Compound & Symmetry & Case & Method & Remark & Result \\
\hline
PdSe6Cl2 & P2_1/c, No. 14 & As atom occupying a Se lattice site (site 1 of 3), 1-in-24 replacement & r2SCAN+rVV10 & - & net spin moment of the cell 1 μB; largest spin moment on one atom 0.401 μB \\
Fe3Al2B2 & Cmmm & (100) surface, 5.8 Å film & HSE12 & doubtful: it includes the strain energy of another functional's geometry & surface energy 2.1 J/m² \\
MoZrSi4C6 & Pmm2, No. 25 & Hf atom occupying a Zr lattice site, 1-in-4 replacement & r2SCAN+rVV10 & - & substitution energy -0.2 eV \\
scandium palladium antimonide (ScPd5Sb) & P4/mmm, No. 123 & neutral Sc-on-Sb antisite defect, 28 atoms/cell & AM05 & - & density of states within about 0.4 eV of the Fermi level 0.257 states/eV per atom \\